Compound  Method  Remark  Result
amorphous BSiOxNy (B:Si = 53:47, O:N = 68:32)  r2SCAN+rVV10  a learned potential made the glass; the cells have voids  vibrational specific heat (harmonic, T = 500 K) 1.09 J/g·K; vibrational specific heat (harmonic, T = 600 K) 1.18 J/g·K
amorphous Si₀.₆₉Al₀.₂Zr₀.₁₁O₁.₉  r2SCAN+rVV10  a learned potential made the glass  vibrational specific heat (harmonic, T = 100 K) 0.249 J/g·K; vibrational specific heat (harmonic, T = 150 K) 0.390 J/g·K; vibrational specific heat (harmonic, T = 200 K) 0.508 J/g·K; vibrational specific heat (harmonic, T = 250 K) 0.606 J/g·K; vibrational specific heat (harmonic, T = 300 K) 0.686 J/g·K; vibrational specific heat (harmonic, T = 400 K) 0.807 J/g·K
amorphous Si61P25Al14 oxide  r2SCAN+rVV10  a learned potential made the glass; the cells have voids  vibrational specific heat (harmonic, T = 100 K) 0.264 J/g·K; vibrational specific heat (harmonic, T = 150 K) 0.412 J/g·K; vibrational specific heat (harmonic, T = 200 K) 0.539 J/g·K; vibrational specific heat (harmonic, T = 250 K) 0.645 J/g·K; vibrational specific heat (harmonic, T = 300 K) 0.735 J/g·K; vibrational specific heat (harmonic, T = 400 K) 0.872 J/g·K
amorphous Bi35Al19Te46 oxide  r2SCAN+rVV10  a learned potential made the glass  vibrational specific heat (harmonic, T = 500 K) 0.372 J/g·K; vibrational specific heat (harmonic, T = 600 K) 0.383 J/g·K
amorphous Ti₀.₇Zr₀.₂₂Cu₀.₀₈  r2SCAN  a learned potential made the glass  vibrational specific heat (harmonic, T = 100 K) 0.264 J/g·K; vibrational specific heat (harmonic, T = 150 K) 0.337 J/g·K; vibrational specific heat (harmonic, T = 200 K) 0.371 J/g·K; vibrational specific heat (harmonic, T = 250 K) 0.389 J/g·K; vibrational specific heat (harmonic, T = 300 K) 0.400 J/g·K; vibrational specific heat (harmonic, T = 400 K) 0.410 J/g·K
amorphous Al60Zr29Lu11 oxide  r2SCAN+rVV10  a learned potential made the glass  vibrational specific heat (harmonic, T = 100 K) 0.178 J/g·K; vibrational specific heat (harmonic, T = 150 K) 0.291 J/g·K; vibrational specific heat (harmonic, T = 200 K) 0.387 J/g·K; vibrational specific heat (harmonic, T = 250 K) 0.463 J/g·K; vibrational specific heat (harmonic, T = 300 K) 0.521 J/g·K; vibrational specific heat (harmonic, T = 400 K) 0.599 J/g·K
amorphous Sb–Te–Se (50 at.% Sb, 25 at.% Te and 25 at.% Se)  r2SCAN+rVV10  a learned potential made the glass  vibrational specific heat (harmonic, T = 100 K) 0.181 J/g·K; vibrational specific heat (harmonic, T = 150 K) 0.201 J/g·K; vibrational specific heat (harmonic, T = 200 K) 0.210 J/g·K; vibrational specific heat (harmonic, T = 250 K) 0.214 J/g·K; vibrational specific heat (harmonic, T = 300 K) 0.216 J/g·K; vibrational specific heat (harmonic, T = 400 K) 0.218 J/g·K
amorphous Si–B–C–N (48 at.% Si, 17 at.% B, 24 at.% C and 11 at.% N, ρ = 2.307 g/cm³)  r2SCAN+rVV10  a learned potential made the glass  vibrational specific heat (harmonic, T = 500 K) 1.03 J/g·K; vibrational specific heat (harmonic, T = 600 K) 1.09 J/g·K
amorphous As₀.₂₃Se₀.₇₇  r2SCAN+rVV10  a learned potential made the glass  vibrational specific heat (harmonic, T = 100 K) 0.228 J/g·K; vibrational specific heat (harmonic, T = 150 K) 0.268 J/g·K; vibrational specific heat (harmonic, T = 200 K) 0.288 J/g·K; vibrational specific heat (harmonic, T = 250 K) 0.298 J/g·K; vibrational specific heat (harmonic, T = 300 K) 0.304 J/g·K; vibrational specific heat (harmonic, T = 400 K) 0.311 J/g·K
amorphous Sn₀.₈Si₀.₁₂Al₀.₀₈O₁.₉₆  r2SCAN+rVV10  a learned potential made the glass  vibrational specific heat (harmonic, T = 500 K) 0.488 J/g·K; vibrational specific heat (harmonic, T = 600 K) 0.508 J/g·K
amorphous Si65Ge35 oxide  r2SCAN+rVV10  a learned potential made the glass  vibrational specific heat (harmonic, T = 100 K) 0.240 J/g·K; vibrational specific heat (harmonic, T = 150 K) 0.363 J/g·K; vibrational specific heat (harmonic, T = 200 K) 0.465 J/g·K; vibrational specific heat (harmonic, T = 250 K) 0.549 J/g·K; vibrational specific heat (harmonic, T = 300 K) 0.619 J/g·K; vibrational specific heat (harmonic, T = 400 K) 0.725 J/g·K
amorphous Ag₀.₂₁Te₀.₇₉  r2SCAN+rVV10  a learned potential made the glass  vibrational specific heat (harmonic, T = 500 K) 0.201 J/g·K; vibrational specific heat (harmonic, T = 600 K) 0.201 J/g·K
amorphous Si₀.₆₉B₀.₃₁O₁.₈₄₅  r2SCAN+rVV10  a learned potential made the glass  vibrational specific heat (harmonic, T = 500 K) 1.03 J/g·K; vibrational specific heat (harmonic, T = 600 K) 1.10 J/g·K
amorphous Ge₀.₁₅As₀.₁₁Se₀.₅₅S₀.₁₉  r2SCAN+rVV10  a learned potential made the glass  vibrational specific heat (harmonic, T = 100 K) 0.233 J/g·K; vibrational specific heat (harmonic, T = 150 K) 0.284 J/g·K; vibrational specific heat (harmonic, T = 200 K) 0.312 J/g·K; vibrational specific heat (harmonic, T = 250 K) 0.328 J/g·K; vibrational specific heat (harmonic, T = 300 K) 0.338 J/g·K; vibrational specific heat (harmonic, T = 400 K) 0.348 J/g·K
amorphous As₀.₁₇Te₀.₁₃Se₀.₅₈S₀.₁₂  r2SCAN+rVV10  a learned potential made the glass  vibrational specific heat (harmonic, T = 100 K) 0.225 J/g·K; vibrational specific heat (harmonic, T = 150 K) 0.263 J/g·K; vibrational specific heat (harmonic, T = 200 K) 0.283 J/g·K; vibrational specific heat (harmonic, T = 250 K) 0.293 J/g·K; vibrational specific heat (harmonic, T = 300 K) 0.300 J/g·K; vibrational specific heat (harmonic, T = 400 K) 0.306 J/g·K
amorphous Si70Al30 oxide  r2SCAN+rVV10  a learned potential made the glass  vibrational specific heat (harmonic, T = 100 K) 0.263 J/g·K; vibrational specific heat (harmonic, T = 150 K) 0.419 J/g·K; vibrational specific heat (harmonic, T = 200 K) 0.550 J/g·K; vibrational specific heat (harmonic, T = 250 K) 0.659 J/g·K; vibrational specific heat (harmonic, T = 300 K) 0.751 J/g·K; vibrational specific heat (harmonic, T = 400 K) 0.889 J/g·K